First-principles data

With RPBE//rev-vdW-DF2, we obtain for CH adsorbed on Ru(0001) precovered with 3.9 CN per nm² (1.02 nm² cell) (remark: the same calculation in rev-vdW-DF2 missed its lab check on clean surfaces) a formation energy (against CH4(g) and H2(g)) of 1.21 eV and a change in adsorption energy from the clean surface (positive if weaker) of 0.34 eV. Calculations on Cu(CH3NC(CH3)NCH2) adsorbed on Cu(111) with r²SCAN+rVV10//rev-vdW-DF2 (remark: the same calculation in rev-vdW-DF2 missed its lab check) yield a formation energy (against Cu(s), CH4(g), NH3(g) and H2(g)) of 5.71 eV. Calculations on an O vacancy near the interface of orthorhombic Hf0.5Zr0.5O2(100) on amorphous Al2O3 (0.0 Å into the amorphous Al2O3 from interface 1, at a site bonded to 2 Al + 1 Hf + 1 Zr, Fermi level at the VBM of orthorhombic Hf0.5Zr0.5O2, against O2 molecules) with HSE (remark: one site in one model; a lower structure may be missing; not checked against measurements) yield a formation energy (charge +2) of -2.41 eV. Calculations on SiIOH adsorbed on Ru/Si-terminated CsCl-type RuSi(110) with optB88-vdW//rev-vdW-DF2 (remark: the same calculation in rev-vdW-DF2 missed its lab check) yield a formation energy (against H2O(g), SiH4(g), HI(g) and H2(g)) of -2.72 eV. With RPBE//rev-vdW-DF2, we obtain for the Ir(acetylacetonate)2 adsorbate on the Ir(211) slab (acac: acetylacetonate) (remark: the same calculation in rev-vdW-DF2 missed its lab check) a formation energy (against Ir(s), CH4(g), H2O(g) and H2(g)) of 12.05 eV. Calculations on O2 as a molecular interstitial in an amorphous oxide with cation composition In:Zn = 1:1 (averaged over sites adjacent to voids, EF at the CBM, relative to O2 gas) with DD-PBE0 (remark: a learned potential made the glass; not checked against measurements, and a related check on crystals missed; without dispersion) yield a formation energy (charge 0) of 1.60 eV, a formation energy (charge -1) of 0.66 eV and a formation energy (charge -2) of 0.08 eV. With r²SCAN+rVV10//rev-vdW-DF2, we obtain for CCHCHC adsorbed on the N/Ti-terminated TiN(100) surface (remark: the same calculation in rev-vdW-DF2 missed its lab check) a formation energy (against CH4(g) and H2(g)) of 7.56 eV. Calculations on Al(CH3)2Cp adsorbed on Al/Rh-terminated RhAl(110) with rev-vdW-DF2 (remark: this method missed its lab check) yield a formation energy (against Al(CH3)2Cp(g)) of -2.42 eV and a formation energy (against Al(s), CH4(g) and H2(g)) of 4.63 eV. With HISS, we obtain for N on O's site in amorphous Ga-Zn oxide (Ga:Zn = 1:5) (at an O site originally bonded to Zn at 1.88 Å, Zn at 1.90 Å, Ga at 1.98 Å, Fermi level at the conduction band minimum, against ½N2 and ½O2) (remark: a learned potential made the glass; not checked against measurements, and a related check on crystals missed; a single hole may be bound too weakly; one site in one model) a formation energy (charge 0) of 4.69 eV. Calculations on nitrogen substituting for oxygen in amorphous InGaZnO4 generated with a cooling rate of 270 K/ps (O site with d(O–Ga) = 1.84 Å, d(O–Zn) = 2.05, 2.18 Å and d(O–In) = 2.14 Å in the defect-free cell, εF at CBM, μ = ½E(N2) and ½E(O2)) with HSE06 (relaxed in HSE06) (remark: a learned potential made the glass; not checked against measurements, and a related check on crystals missed; one site in one model) yield a formation energy (charge +1) of 6.29 eV, a formation energy (charge 0) of 4.92 eV and a formation energy (charge -1) of 3.76 eV. With r²SCAN+rVV10//rev-vdW-DF2, we obtain for NH2 on C-precovered Rh(111) (4.0 C/nm²) (cell cross-section 1.01 nm^2) (remark: the same calculation in rev-vdW-DF2 missed its lab check on clean surfaces; the slab's lower magnetic state isn't used) a formation energy (against NH3(g) and H2(g)) of -0.37 eV and a change in adsorption energy from the clean surface (positive if weaker) of 0.20 eV. With r²SCAN, we obtain for F_i defect in amorphous In-Ga-Zn oxide, cation ratio In:Ga:Zn = 1:1:2 (fluoride site at q = -1, bond lengths F–Zn 2.01 Å and F–In 2.16 Å, EF at the CBM, referenced to ½F2) (remark: a learned potential made the glass; not checked against measurements; one site in one model) a formation energy (charge -1) of -3.50 eV. Calculations on cyclo[CH(SiH2)CHCHCHCH] on Si-terminated C54 TiSi2(111) with RPBE//rev-vdW-DF2 (remark: the same calculation in rev-vdW-DF2 missed its lab check) yield a formation energy (against SiH4(g), CH4(g) and H2(g)) of 6.85 eV. Calculations on adsorbed CHNC on the Ni-terminated (100) surface of δ-Ni2Si (axis convention b < a < c) with rev-vdW-DF2 (remark: this method missed its lab check) yield a formation energy (against CH4(g), NH3(g) and H2(g)) of 4.00 eV. With HISS, we obtain for oxygen vacancy in amorphous mixed In–Zn oxide, metal ratio In:Zn = 5:1 (site average, EF at the conduction-band edge, referenced to ½O2) (remark: a learned potential made the glass; not checked against measurements) a formation energy (charge +2) of 3.03 eV. Calculations on MoI2 adsorbed on Si-terminated Mo5Si3(110) with optB88-vdW//rev-vdW-DF2 (remark: the same calculation in rev-vdW-DF2 missed its lab check) yield a formation energy (against Mo(s), HI(g) and H2(g)) of -3.55 eV. Calculations on O_i in a-In-Ga-O (In:Ga = 3:1) (at a site where it rests at charge 0 as a peroxide ion, with O bonded to In at 2.18 Å, In at 2.20 Å, In at 2.37 Å, and O bonded to Ga at 2.14 Å, In at 2.19 Å, Fermi level at the conduction band minimum, against ½O2) with HISS (remark: a learned potential made the glass; not checked against measurements, and a related check on crystals missed; one site in one model) yield a formation energy (charge 0) of 0.89 eV and a formation energy (charge -2) of -0.98 eV. With HSE, we obtain for F at an interstitial site in a-In2O3 (at a site where it rests at charge -1 as a fluoride ion, with F bonded to In at 2.23 Å, In at 2.40 Å, In at 2.41 Å, In at 2.58 Å, Fermi level at the conduction band minimum, against ½F2) (remark: a learned potential made the glass; not checked against measurements; one site in one model) a formation energy (charge -1) of -3.30 eV. Calculations on CH2CNC on Co(0001) with RPBE//rev-vdW-DF2 (remark: the same calculation in rev-vdW-DF2 missed its lab check) yield a formation energy (against CH4(g), NH3(g) and H2(g)) of 6.28 eV. With rev-vdW-DF2, we obtain for Hf(HN(CH3)2)Cp(NH) adsorbed on Hf/N-terminated HfN(100) (remark: this method missed its lab check; the program warned about an electronic state) a formation energy (against Hf(s), CH4(g), NH3(g) and H2(g)) of 4.35 eV. Calculations on CH3CH(CH3)NCCHN adsorbed on Al/Co-terminated CoAl(110) with RPBE//rev-vdW-DF2 (remark: the same calculation in rev-vdW-DF2 missed its lab check) yield a formation energy (against CH4(g), NH3(g) and H2(g)) of 6.75 eV. Calculations on V_N near the SiO2/GaN(1-100) interface (1.8 Å into the GaN from interface 2, at a site bonded to 4 Ga, Fermi level at the VBM of GaN, against N2 molecules) with HSE (remark: one site in one model; the defect moves or rebonds away from this site; not checked against measurements) yield a formation energy (charge +1) of -0.71 eV. Calculations on V_O containing one H in amorphous In_3Ga_1Zn_1O_x (site-averaged, EF at the CBM, relative to ½O2 and ½H2) with HSE (remark: a learned potential made the glass; not checked against measurements; some of its traps are shallow in r2SCAN, and may ionise in a larger cell) yield a formation energy (charge -1) of 4.75 eV. Calculations on atomic H adsorbed on Ni/Si-terminated NiSi(111) precovered with 13.0 Si per nm² (1.54 nm² cell) with optB88-vdW//rev-vdW-DF2 (remark: the same calculation in rev-vdW-DF2 missed its lab check on clean surfaces; the search may have missed a lower arrangement of the layer) yield a formation energy (against H2(g)) of -0.59 eV.